DFT results

| Compound | Case | Functional | Remark | Activation energy from the adsorbed state [eV] | Transition-state energy relative to the separated reactants [eV] | E<sub>b</sub>,rev referenced to the adsorbed products [eV] | Energetic span of the reaction path, desorption included (largest rise from any state to a later one) [eV] |
|---|---|---|---|---|---|---|---|
| H/Si(001)-(2×1) | reaction Si3H8(g) + H* → SiH3* + Si2H6(g) (exchange with a surface group; the molecule's Si atom gives one of its own H atoms to the leaving group, and takes the surface's) at a surface Ge atom next to Si, 2.36 nm² cell | ωB97M-V//r2SCAN+rVV10 with a CCSD(T) cluster correction | not checked against measurements | 1.93 | 1.35 | 2.23 | 1.93 |